Computed values

When Ti4GeC2P [P-6m2] is calculated with HSE, the density of states within about 0.4 eV of the Fermi level is 0.301 states/eV per atom.
When delta-AuSn [P63/mmc] is calculated with r2SCAN+D3(BJ)-ATM, the density of states within about 0.4 eV of the Fermi level is 0.316 states/eV per atom.
We ran HSEsol on Y substituting for Ta (site 2 of 2) in 4Hb-TaSe2 [P63/mmc] (1 in 12) and found that its density of states within about 0.4 eV of the Fermi level is 0.438 states/eV per atom.
We ran HISS on a neutral In-on-Ba antisite in Ba2Ag3In6 [P31m] (33-atom cell) and found that its density of states within about 0.4 eV of the Fermi level is 0.402 states/eV per atom.
We ran r2SCAN+SOC on an In dopant on an Au site (InAu) in L12 AuCu₃ [No. 221] (1 in 8) and found that its density of states within about 0.4 eV of the Fermi level is 0.299 states/eV per atom.
When a neutral C vacancy (site 4 of 6) in Hf7TaC6N2 [Cm] (48-atom cell) is calculated with r²SCAN, the density of states within about 0.4 eV of the Fermi level is 0.183 states/eV per atom.
We ran r2SCAN+rVV10 on TiMoSe₂Te₂ [No. 156] and found that its density of states within about 0.4 eV of the Fermi level is 0.315 states/eV per atom.
When a Fe dopant on a Mo site (FeMo) (site 2 of 2) in Mo₃Ru₅ [No. 187] (16.7% Fe) is calculated with GGA-PBEsol, the density of states within about 0.4 eV of the Fermi level is 0.968 states/eV per atom.
We ran GGA-PBEsol on Os substituting for Fe in Mn6FePt [P4/mmm] (1 in 4) (remark: doubtful) and found that its density of states within about 0.4 eV of the Fermi level is 1.000 states/eV per atom, its spin polarisation near the Fermi level is 1.18 %, its net spin moment of the cell is 6.224 μB and its largest spin moment on one atom is 2.564 μB.
When a neutral As vacancy (VAs) (site 2 of 2) in Sn₄As₃S [No. 65] (32-atom cell) is calculated with r²SCAN, the density of states within about 0.4 eV of the Fermi level is 0.364 states/eV per atom.
We ran TM on a Ti dopant on a Ta site (TiTa) in K₂TaRuO₆ [No. 225] (1 in 4) (remark: not the ground state; doubtful) and found that its density of states within about 0.4 eV of the Fermi level is 0.370 states/eV per atom, its spin polarisation near the Fermi level is 29.28 %, its net spin moment of the cell is 6.112 μB and its largest spin moment on one atom is 1.000 μB.
When a neutral Se self-interstitial (Seᵢ) in La₅PSe₄ [No. 139] (30-atom cell) is calculated with r²SCAN, the density of states within about 0.4 eV of the Fermi level is 0.513 states/eV per atom.
When a neutral Y vacancy (VY) in YB [No. 166] (28-atom cell) is calculated with r2SCAN+D3(BJ)-ATM, the density of states within about 0.4 eV of the Fermi level is 0.659 states/eV per atom.
When an As dopant on a Ge site (AsGe) in SnPtGe [No. 216] (1 in 8) is calculated with r²SCAN, the density of states within about 0.4 eV of the Fermi level is 0.404 states/eV per atom.
When a neutral N vacancy (VN) in Hf₆CN₂ [No. 162] (27-atom cell) is calculated with r²SCAN, the density of states within about 0.4 eV of the Fermi level is 0.663 states/eV per atom.
When a neutral N vacancy (VN) (next to 3 Nb and 3 Ta) in ZrTa₂NbN₄ [No. 187] (32-atom cell) is calculated with HSE, the density of states within about 0.4 eV of the Fermi level is 0.273 states/eV per atom.
We ran r2SCAN-L on a neutral Al vacancy (site 1 of 6) in NiCu3Al6 [P3m1] (30-atom cell) and found that its density of states within about 0.4 eV of the Fermi level is 0.199 states/eV per atom.
When a Lu dopant on a Sn site (LuSn) in L12 Ni₃Sn [No. 221] (1 in 8) is calculated with HSE, the density of states within about 0.4 eV of the Fermi level is 0.491 states/eV per atom.
We ran OFR2 on VNiGe [No. 62] and found that its density of states within about 0.4 eV of the Fermi level is 0.783 states/eV per atom.
When Ge substituting for Si (4-fold site) in Zr2NiSi2 [C2/m] (1 in 12) is calculated with DFT-LDA, the density of states within about 0.4 eV of the Fermi level is 0.554 states/eV per atom.
When a W dopant on a Zr site (WZr) (site 1 of 2) in ScHfZr₆ [No. 187] (1 in 18) is calculated with rev-vdW-DF2, the density of states within about 0.4 eV of the Fermi level is 1.067 states/eV per atom.
We ran HSE on a Ga dopant on a Sc site (GaSc) in AlB2-type scandium diboride [No. 191] (5.56% Ga) and found that its density of states within about 0.4 eV of the Fermi level is 0.209 states/eV per atom.
When a neutral Ca vacancy (VCa) (14-fold site) in Ca₃Ni₂Ga₃ [No. 2] (32-atom cell) is calculated with GGA-PBEsol, the density of states within about 0.4 eV of the Fermi level is 0.570 states/eV per atom.
When a neutral Zr vacancy (VZr) (site 1 of 2) in Zr₄N₅ [No. 12] (27-atom cell) is calculated with HISS, the density of states within about 0.4 eV of the Fermi level is 0.229 states/eV per atom.